DFT results

Task: estimate the r2SCAN + T-matrix and Boltzmann transport result for interstitial Al in wurtzite GaN (P63mc) (charge +1, no free-carrier scattering, 1e20 defects/cm³, averaged over directions) (remark: this method missed its lab check on dopants that give free carriers; the defect's scattering is probably a little low).
Answer: phonon thermal conductivity degradation (T = 300 K) 65 % and excess thermal resistivity at room temperature 7.6 m K/kW

Q: What does HSE06 (partly with r2SCAN force constants) + T-matrix and Boltzmann transport give for the Ge(Te) defect in ZnTe (zinc telluride) (charge state -2, free-carrier scattering neglected, defect concentration 1 × 10²⁰ cm⁻³) (remark: the same calculation in r2SCAN missed its lab check on dopants that give free carriers; the defect's scattering is probably a little low; the change in the bonds probably reaches beyond the atoms calculated)?
A: The phonon thermal conductivity degradation (T = 300 K) is 19 % and the excess thermal resistivity at room temperature is 13 m K/kW.

Task: estimate the HSE06 (partly with r2SCAN force constants) + T-matrix and Boltzmann transport result for W on Si's site in diamond cubic Si (Fd-3m) (charge -1, 1 unpaired electron, no free-carrier scattering, 1e20 defects/cm³) (remark: the same calculation in r2SCAN missed its lab check on dopants that give free carriers; leaves out scattering by the defect's spin or reorientation; from a small supercell, whose images affect the defect strongly; the force constants are rough).
Answer: phonon thermal conductivity degradation (T = 300 K) 67 % and excess thermal resistivity at room temperature 12 m K/kW

Task: estimate the r2SCAN + T-matrix and Boltzmann transport result for the Cuᵢ defect in MgO (magnesium monoxide) (1 × 10²⁰ cm⁻³ defects in the +2 charge state, 1 unpaired electron each, excluding scattering by free carriers) (remark: this method missed its lab check on dopants that give free carriers; the defect's scattering is probably a little low; leaves out scattering by the defect's spin or reorientation; may not be converged in the phonon mesh).
Answer: phonon thermal conductivity degradation (T = 300 K) 44 % and excess thermal resistivity at room temperature 15 m K/kW

Q: What does r2SCAN + T-matrix and Boltzmann transport give for the C(N) defect in InN (indium mononitride) (uncharged, 1 unpaired spin per defect, 1×10^20 defects per cm³, mean over directions) (remark: this method missed its lab check; leaves out scattering by the defect's spin or reorientation; rough, as its electronic state depends on the k-points; sensitive to a small gap between the defect's levels)?
A: The phonon thermal conductivity degradation (T = 300 K) is 52 % and the excess thermal resistivity at room temperature is 9.2 m K/kW.

Q: What does PBEsol (partly with r2SCAN force constants) + T-matrix and Boltzmann transport give for the Cᵢ defect in zincblende boron monophosphide (electrically neutral, 1x10^20 defects/cc) (remark: the same calculation in r2SCAN missed its lab check; from a small supercell, whose images affect the defect strongly; the force constants are rough)?
A: The phonon thermal conductivity degradation (T = 300 K) is 77 % and the excess thermal resistivity at room temperature is 6.7 m K/kW.

Q: What does PBEsol (partly with r2SCAN force constants) + T-matrix and Boltzmann transport give for the La(In) defect in InAs (indium monoarsenide) (electrically neutral, 1x10^20 defects/cc) (remark: the same calculation in r2SCAN missed its lab check; from a small supercell, whose images affect the defect strongly; the host's gap nearly or wholly closes in this functional)?
A: The phonon thermal conductivity degradation (T = 300 K) is 59 % and the excess thermal resistivity at room temperature is 69 m K/kW.

Q: What does PBEsol (partly with r2SCAN force constants) + T-matrix and Boltzmann transport give for the Hᵢ defect in rutile germanium(IV) oxide (P4₂/mnm, No. 136) (direction-averaged, q = +1, n_def = 1e20 cm⁻³, carrier-phonon scattering not included) (remark: the same calculation in r2SCAN missed its lab check on dopants that give free carriers; the defect's scattering is probably a little low)?
A: The phonon thermal conductivity degradation (T = 300 K) is 8.4 % and the excess thermal resistivity at room temperature is 2.0 m K/kW.

Task: estimate the PBEsol (partly with r2SCAN force constants) + T-matrix and Boltzmann transport result for Pt on Ga's site in ZnInGaO4 (R3m) (ordered model, neutral, 1 unpaired electron, 1e20 defects/cm³, averaged over directions) (remark: the same calculation in r2SCAN missed its lab check; leaves out scattering by the defect's spin or reorientation; the real, disordered material conducts heat much less well; probably a little high, from the phonon mesh).
Answer: phonon thermal conductivity degradation (T = 300 K) 36 % and excess thermal resistivity at room temperature 24 m K/kW

Task: estimate the r2SCAN + T-matrix and Boltzmann transport result for the Coᵢ defect in 3C-carborundum (F4̄3m, No. 216) (charge state -1, free-carrier scattering neglected, defect concentration 1 × 10²⁰ cm⁻³) (remark: this method missed its lab check on dopants that give free carriers; the defect's scattering is probably a little low; may not be converged in the phonon mesh).
Answer: phonon thermal conductivity degradation (T = 300 K) 54 % and excess thermal resistivity at room temperature 2.3 m K/kW

Task: estimate the PBEsol (partly with r2SCAN force constants) + T-matrix and Boltzmann transport result for interstitial Al in zinc-blende GaSb (F-43m) (charge +1, no free-carrier scattering, 1e20 defects/cm³) (remark: the same calculation in r2SCAN missed its lab check on dopants that give free carriers; the defect's scattering is probably a little low; from a small supercell, whose images affect the defect strongly; the host's gap nearly or wholly closes in this functional).
Answer: phonon thermal conductivity degradation (T = 300 K) 39 % and excess thermal resistivity at room temperature 21 m K/kW

Q: What does PBEsol (partly with r2SCAN force constants) + T-matrix and Boltzmann transport give for the P(N) defect in β-trisilicon tetranitride (P6₃/m, No. 176) (6h N site, -2 charge state, off-site relaxed P, carrier–phonon scattering neglected, defect density 1×10²⁰ /cm³, isotropic average) (remark: the same calculation in r2SCAN missed its lab check on dopants that give free carriers; the defect's scattering is probably a little low; this method makes the pure crystal's conductivity far too high; a defect's relative effect may be much too large)?
A: The phonon thermal conductivity degradation (T = 300 K) is 59 %.